Computed values

WC gives a neutral In interstitial in InBi (space group Cmce) (32-atom cell) a density of states N(E) averaged over approximately EF ± 0.4 eV of 0.510 states/eV per atom.
r2SCAN+rVV10 predicts that monoclinic Ti3RhCo4Ir4 (space group P2/m, #10) has a density of states N(E) averaged over approximately EF ± 0.4 eV of 0.719 states/eV per atom, a spin polarization near EF of -33.79 %, a maximum spin magnetic moment on a single atom of 1.801 μB and a mixing energy relative to Ti3RhCo8 and Ti3RhIr8 in the P2/m structure of 0.940 meV/atom.
AM05 predicts that rhombohedral VZrCN (space group R-3m, #166) has a density of states N(E) averaged over approximately EF ± 0.4 eV of 0.478 states/eV per atom.
AM05 predicts that a neutral O vacancy in Mn2ZnO6 (space group P-31m) (27-atom cell) has a density of states N(E) averaged over approximately EF ± 0.4 eV of 0.398 states/eV per atom, a spin polarization near EF of 97.88 %, a net spin magnetization integrated over the cell of 14 μB and a maximum spin magnetic moment on a single atom of 2.414 μB.
rev-vdW-DF2 predicts that nitrogen at the phosphorus position in rhombohedral Sc2PAs (space group R-3m, #166) (1 in 13) has a density of states N(E) averaged over approximately EF ± 0.4 eV of 0.158 states/eV per atom.
DFT (r2SCAN) predicts that Cu substituting for Pd in PdCo3SiGe3 (space group Cm) (1 in 4) has a density of states N(E) averaged over approximately EF ± 0.4 eV of 0.501 states/eV per atom.
r2SCAN+rVV10 gives a neutral Cu vacancy in KCuF3 (space group Pm-3m) (40-atom cell) a density of states N(E) averaged over approximately EF ± 0.4 eV of 0.307 states/eV per atom.
HISS predicts that a neutral zinc-site vacancy (next to 1 Hf, 1 Ni and 12 Zn) in triclinic HfNiZn11 (space group P-1, #2) (26-atom cell) has a density of states N(E) averaged over approximately EF ± 0.4 eV of 0.267 states/eV per atom.
r2SCAN+SOC gives monoclinic Ca2Au3Sn2 (space group C2/m, #12) a density of states N(E) averaged over approximately EF ± 0.4 eV of 0.299 states/eV per atom.
DFT (LDA) gives antimony at the silicon position in tetragonal BaIr4Si4 (space group I4/m, #87) (1 in 12) a density of states N(E) averaged over approximately EF ± 0.4 eV of 0.298 states/eV per atom.
DFT (PBEsol) gives Ni substituting for Fe in FeGe2 (space group I4/mcm) (1 in 8) a density of states N(E) averaged over approximately EF ± 0.4 eV of 0.543 states/eV per atom, a spin polarization near EF of -26.00 %, a net spin magnetization integrated over the cell of 6.238 μB and a maximum spin magnetic moment on a single atom of 1.271 μB.
r2SCAN+SOC predicts that a neutral iridium-site vacancy (site 1 of 3) in tetragonal La2Ir4CuGa3 (space group P-4m2, #115) (30-atom cell) has a density of states N(E) averaged over approximately EF ± 0.4 eV of 0.474 states/eV per atom.